First-principles data

Crystal & Symmetry & Case & Functional & Remark & Result \\
\hline
[Ca(HO2)(H2O)6]⁺ cation in water & - & dodecahedral, singlet, ligand bound by 1 O and 1 OH, protonated at coordinated O; ligand, in any protonation state: peroxide & ωB97M-V/SMD//B3LYP-D4 with 12 explicit outer waters & - & net IAO charge on the outer-sphere waters 0.31 e \\
amorphous Ga-Zn oxide (Ga:Zn = 1:1) & - & O atom (neighbours Ga at 1.87 Å (which has 4 O), Ga at 1.88 Å (4 O), Zn at 2.00 Å (3 O); 3.35 Å from the defect) at an O vacancy holding one H (charge 0; as H on metal; the missing O was bonded to 2 Ga and 1 Zn; nearest metals Ga at 1.8 Å, Zn at 2.0 Å, Ga at 2.9 Å, Zn at 3.0 Å and Zn at 3.1 Å) & LAK on r2SCAN geometries & not checked against measurements; a learned potential made the glass; this form is never the stable one in HSE06 & contact hyperfine parameter for O-17 -65.3 MHz; smallest-magnitude principal value of the ¹⁷O hyperfine tensor -55.7 MHz; oxygen-17 principal hyperfine parameter A of intermediate magnitude -55.8 MHz; largest-magnitude principal value of the ¹⁷O hyperfine tensor -84.2 MHz \\
gadolinium-doped wurtzite AlN (8.33% of cation sites) & - & single-domain (0001) epitaxial film, -3% biaxial strain, alloy modeled by one Al44Gd4N48 SQS & r2SCAN+rVV10 & not checked against measurements & elastic tensor component C11 396 GPa; elastic tensor component C12 176 GPa; elastic tensor component C13 124 GPa; elastic tensor component C33 403 GPa; elastic tensor component C44 90 GPa \\
amorphous SiO2 with 4.1 OH per nm² & - & reaction [C5H9O2]* + HfCp(NMe2)3 → NMe2* + [C5H9O2]Hf(C5H5)(NMe2)2 (HfCp(NMe2)3 = (cyclopentadienyl)tris(dimethylamido)hafnium) at a full inhibitor layer of pivalic acid (bound by tBuCOOH + OH* → C5H9O2* + H2O; 2.8 per nm²), less one molecule per cell,, 1.45 nm² cell & ωB97M-V//r2SCAN+rVV10 & not checked against measurements; from a constrained structure, not a true saddle; one patch of a glass that a learned potential made; the slab has a lower form & transition-state level, with the zero of energy at the separated reactants 0.33 eV; transition-state energy relative to the adsorbed state 1.47 eV \\
scandium-doped wurtzite GaN (50% of cation sites) & - & single-domain (0001) epitaxial film, +1% biaxial strain, alloy modeled by one Ga24Sc24N48 SQS & r2SCAN+rVV10 & not checked against measurements & elastic tensor component C11 262 GPa; elastic tensor component C12 150 GPa; elastic tensor component C13 129 GPa; elastic tensor component C33 133 GPa; elastic tensor component C44 91 GPa \\
gas-phase dissociative ionization e⁻ + SiMe2(OEt) → SiMe(OEt)⁺ + CH3 + 2 e⁻ & - & - & ωB97M-V//ωB97X-D3(BJ) & not checked against measurements & thermochemical onset at 0 K 9.91 eV \\
bare, unpassivated amorphous InGaZnO4 & - & surface Ga atom (bonded to 4 O, and to N of the adsorbate; 1.7 Å below the adsorbate-free surface's top heavy atom) beside intact adsorbed ZrCp(NMe2)3, adsorption density 0.86 nm⁻² & r2SCAN on r2SCAN+rVV10 geometries & one small patch, and a learned potential made the glass; at best metastable, as a reacted form is lower & net Bader charge of the gallium atom in the ground state 1.84 e; Bader charge on Ga in the core-hole state, including the charge of the hole 2.19 e \\
the gas-phase ion-pair formation e⁻ + CO(OH)2 → C(OH)2⁺ + O⁻ + e⁻ & - & parent molecule: carbonic acid & r2SCAN-D4//ωB97X-D3(BJ) & not checked against measurements & thermochemical onset at 0 K 14.09 eV \\
amorphous indium-gallium oxide (3:1 In:Ga) & - & In atom (bonded to 6 O; 2.59 Å from the defect) at interstitial H (charge -1; as a hydroxyl; nearest metals In at 2.6 Å, Ga at 2.6 Å, In at 2.8 Å, In at 2.8 Å and In at 3.1 Å) & HSE06 on r2SCAN geometries & such values missed their lab check, which had only other elements; a learned potential made the glass; it may ionize in a larger cell; metals trap two of the electrons, and in HSE06 such forms are almost never as stable as charge +1; includes a lasting rearrangement of the glass & ¹¹⁵In quadrupolar coupling constant C_Q -225 MHz \\
[MoO2(C2H5O2)(OH)(H2O)] dissolved in water & - & octahedral, singlet, ligand bound by 1 alcohol O and 1 alcohol OH, protonated at coordinated alcohol O; ligand, in any protonation state: ethylene glycol & B3LYP-D4/C-PCM with 12 explicit outer waters & - & mean bond length from Mo to the ligand's alcohol O 1.925 Å; mean bond length from Mo to the ligand's alcohol OH 2.331 Å; d_avg(Mo=O) 1.728 Å; average Mo–O distance to the hydroxo ligands 1.897 Å; ⟨r(Mo–OH2)⟩ 2.297 Å; count of donated hydrogen bonds to outer-sphere water 4 \\
zinc blende Si0.5Ge0.5 & F-43m & W in an interstitial position, alloy with ordered site occupancy, spin-only moment 1 μ_B at charge state +1, 0 μ_B at charge state 0 & DD-r2SCAN + one-dimensional multiphonon theory with HSE06 coupling & from an extrapolated curve; other routes probably dominate; such values missed their lab check badly, and real capture can be far faster & direct multiphonon-emission cross section for valence-band hole capture at 300 K, q = 0 5e-16 cm² \\
gaseous NbF5(NMe3) & - & - & PBE0-D3(BJ) & - & electric dipole moment 4.93 D; ε_HOMO -9.01 eV; calculated HOMO/LUMO gap, ΔE_H-L 6.55 eV; E_ZPE 356.3 kJ/mol; standard-state entropy at 298 K 471 J/(mol K); strongest IR band position (harmonic) 671 cm-1 \\
amorphous indium-gallium oxide (1:1 In:Ga) & - & O atom (bonded to 2 In and 1 Ga; 2.72 Å from the defect) at an O vacancy (charge 0; the missing O was bonded to 2 In and 1 Ga; nearest metals Ga at 1.5 Å, In at 1.7 Å, In at 2.7 Å, Ga at 3.1 Å and Ga at 3.2 Å) & LAK on r2SCAN geometries & such values missed their lab check; a learned potential made the glass; the sign means little, as η is near 1 & ¹⁷O quadrupole coupling C_Q (eQV_zz/h) -4.75 MHz \\
bare W(110) & - & reaction MoO2Cl2 → MoCl* + O* + O* + Cl* (in which further bonds part too), 1.13 nm² cell & rev-vdW-DF2//r2SCAN+rVV10 & r2SCAN+rVV10 missed its lab check on barriers; a higher saddle may lie on the way; a lower path may exist; other bonds change too & transition-state level, with the zero of energy at the separated reactants -4.37 eV; highest barrier measured from an on-path minimum 0.28 eV \\
the reaction SiH4* → SiH3* + H* on Si-terminated C54-TiSi2(111) precovered with 7.3 Cl per nm² & - & 1.36 nm² cell & harmonic transition-state theory on RPBE//rev-vdW-DF2 & the surface itself rearranges; the layer rearranges into a lower form than its reference; the layer has a lower arrangement that the search missed; counts from the reactant's rearranged layer; the top may be too high, as its layer is in a higher form than the reactant's; may include a further rebuilding of the surface; the reactant is unbound in this method, so this means little & 200 °C forward rate constant, log10(k/s⁻¹) 0.6; 300 °C forward rate constant, log10(k/s⁻¹) 2.4; 400 °C forward rate constant, log10(k/s⁻¹) 3.6 \\
amorphous In-Ga-Zn oxide (In:Ga:Zn = 4:1:1) & - & In atom (bonded to 5 O; 3.21 Å from the defect) at an O vacancy holding two H (charge +2; as one H on metal and a hydroxyl; the missing O was bonded to 2 In, 1 Ga and 1 Zn; nearest metals In at 1.6 Å, Ga at 2.4 Å, In at 2.5 Å, Zn at 2.8 Å and In at 3.7 Å) & r2SCAN meta-GGA & such values missed their lab check, which had only other elements; a learned potential made the glass & ¹¹⁵In quadrupolar coupling constant C_Q 286 MHz; electric-field-gradient (EFG) asymmetry η 0.07 \\
H-terminated 4H-SiC(0001) (one H per surface Si atom) & - & etch step (*C)2SiF2 + HF(g) → (*C)SiF3 + *CH (HF breaking the Si-C back bond; once the site has reacted with 1 HF), A_cell = 0.98 nm² & r2SCAN+rVV10 & on the hexagonally stacked one of this polytype's two terraces & calculated initial thin-slab band gap including surface states 2.78 eV; calculated transition-state bandgap of the thin slab with surface states 2.75 eV \\
hydroxylated bixbyite In2O3(111) with 3.4 bridging OH/nm² & - & reaction O-ZnEt* + H2O → O-Zn(OH)* + C2H6 (co-reactant's ligand exchange; following O-H* + ZnEt2 → O-ZnEt* + C2H6; the grafted Zn is bonded to one O and one OH of the surface), in-plane supercell area 1.78 nm² & transition-state theory on RPBE//r2SCAN+rVV10 & r2SCAN+rVV10 missed its lab check on barriers & log10 of the rate in s⁻¹ per unoccupied site for gas-phase reactant at 1 Torr crossing the barrier at 100 °C -13.2; log10 of the rate in s⁻¹ per unoccupied site for gas-phase reactant at 1 Torr crossing the barrier at 200 °C -10.1; log10 of the rate in s⁻¹ per unoccupied site for gas-phase reactant at 1 Torr crossing the barrier at 300 °C -8.0; log10 of the rate in s⁻¹ per unoccupied site for gas-phase reactant at 1 Torr crossing the barrier at 400 °C -6.6; log10 of the rate constant in s⁻¹ from the adsorbed state at 100 °C -7.1; log10 of the rate constant in s⁻¹ from the adsorbed state at 200 °C -2.9 \\
aqueous cleavage of the In-O bond of In(OH)2(H2O)-OGa(OH)2(H2O) (a cluster model of an oxide of In, Ga, Zn or Sn, such as IGZO or ITO) by HF with H3O⁺ & - & with 3 extra waters treated explicitly, 1 mol L⁻¹ preassembled etchant, metal first coordinates the incoming group & ωB97M-V/C-PCM//B3LYP-D4 & this method missed its lab check; the metal has fewer neighbors than in many solids, so may react far more easily than its film; the metal may hold too few waters; ωB97M-V's barriers on metals are below measured ones; forms with a further bridge, which can be much lower, were left out & overall free-energy barrier ΔG‡ (25 °C, largest climb from the reactants or any earlier minimum) 64.2 kJ/mol; common logarithm of the transition-state theory (TST) rate per bond per second with 1 molar pre-associated etchant at 25 °C 1.6 \\
amorphous In-Ga-Zn-O (In:Ga:Zn = 2:2:1) & - & 12 non-hydroxyl O atoms (those within 4 Å of the defect) at interstitial H (charge -1; as a hydroxyl; nearest metals Ga at 2.4 Å, In at 2.6 Å, In at 2.7 Å, In at 3.2 Å and In at 3.2 Å) & r2SCAN meta-GGA & not checked against measurements; a learned potential made the glass; metals trap two of the electrons, and in HSE06 such forms are almost never as stable as charge +1; includes a lasting rearrangement of the glass; without the cell's charged background, about 0.2 eV higher per unit of positive charge & average initial-state O 1s core-level binding energy shift relative to the same atoms in the defect-free structure -0.04 eV \\
the gas-phase dissociative ionization e⁻ + HfO(OH)2 → Hf(OH)2⁺ + O + 2 e⁻ & - & - & ωB97M-V//ωB97X-D3(BJ) & not checked against measurements & thermochemical onset at 0 K 13.44 eV \\
gas-phase dissociation Rh(OMe) → Rh + OCH3 & - & - & r2SCAN-D4//ωB97X-D3(BJ) & not checked against measurements; a ground state's spin is unsure; an atom's spin-orbit lowering may be too small & D_0 2.52 eV \\
LaRhZn & Pnma & r2SCAN structure, axes b < a < c & DFT (PBEsol) & - & G/A (ballistic) across (111) 0.368 ×10¹⁵ S/m² \\
the gas-phase reaction ZrCl4(CO) → ZrCl4 + CO & - & - & CCSD(T)//PBE0-D3(BJ) & not checked against measurements & reaction enthalpy for bond cleavage at 298 K 20.2 kJ/mol \\
BPSG with an atomic ratio B:P:Si = 3:2:14 (modeled as Si28B6P4O75) & - & one NH3 molecule, saddle point at one cell's bottleneck, ring of 5 Si + 1 B + 1 P + 7 O, center 2.14 Å from the closest atom of the pristine glass, closest contact d(H–O) = 2.12 Å & r2SCAN+rVV10 & the glass is a bond-switching model; a lower path may be missing & highest harmonic normal-mode frequency of the gas species with the glass network fixed 3610 cm-1; 2nd highest guest harmonic frequency in the frozen-host approximation 3570 cm-1; guest harm. vib. freq. (3rd highest, glass fixed) 3450 cm-1; 4th highest harmonic normal-mode frequency of the gas species with the glass network fixed 1650 cm-1; 5th highest harmonic normal-mode frequency of the gas species with the glass network fixed 1640 cm-1; 6th highest harmonic normal-mode frequency of the gas species with the glass network fixed 1190 cm-1 \\
reaction 6 RhSi(s) + Si2H6(g) → 2 Rh3Si4(s) + 3 H2(g) & - & - & optB88-vdW//rev-vdW-DF2 & not checked against measurements & ΔE_rxn (electronic) -0.43 eV; reaction free energy at 200 °C with each gas at 1 bar -1.41 eV; reaction free energy at 300 °C with each gas at 1 bar -1.59 eV; reaction free energy at 400 °C with each gas at 1 bar -1.78 eV \\
(10-10) surface of wurtzite ZnO with 0.7 HCl per nm² adsorbed on the bare surface & - & 1.34 nm² slab cell & r2SCAN+rVV10 & - & mean net atomic charge (Bader) of added H with 1 O neighbors 0.59 e; mean H-O bond length for added H bonded to 1 O 0.966 Å \\
clean copper (111) surface & - & ordered monolayer of the alkyne C8H6 (R-C≡CH → RCC* + ½ H2, R = phenyl), surface density 3.64 molecules per nm², 1 in each cell & BEEF-vdW on rev-vdW-DF2 geometries & this kind of calculation missed its lab check; such changes were mostly too negative & ΔΦ -1.43 eV \\
gas-phase dissociative ionization e⁻ + GeH3(SMe) → GeH2(SMe) + H⁺ + 2 e⁻ & - & - & PBE0-D3(BJ)//ωB97X-D3(BJ) & not checked against measurements & thermochemical onset at 0 K 16.91 eV \\
Co at the [0001] Σ13 (31-40) symmetric tilt grain boundary in hcp Ru & - & solute replacing Ru at 2.0 Å from the GB plane, coverage of 1 atom per 0.83 nm² & r2SCAN meta-GGA & this method missed its lab check & solute segregation energy, referenced to a substitutional site in bulk Ru (negative values favour segregation) -0.17 eV \\
adlayer of EtCp on Si-terminated CoSi2(111) & - & slab cell with a surface area of 1.49 nm² & optB88-vdW//rev-vdW-DF2 & not checked against measurements; lies above a mixture of thinner and denser layers in rev-vdW-DF2 & E_form per adsorbate (mean, 3.4 nm⁻², reference states CH4(g), H2(g)) 6.62 eV \\
bare Co(0001) surface & - & Cl atom (bonded to 3 Co of the surface) of the adsorbed product of the step MoOCl4 → MoOCl3* + Cl*, adsorption density 1.19 nm⁻² & r2SCAN ΔSCF on r2SCAN+rVV10 geometries & its lab check passed, but had no case like this; the product may have lower forms & Cl 2p3/2 core-level binding energy relative to E_F (calibrated against one experimental peak) 198.59 eV \\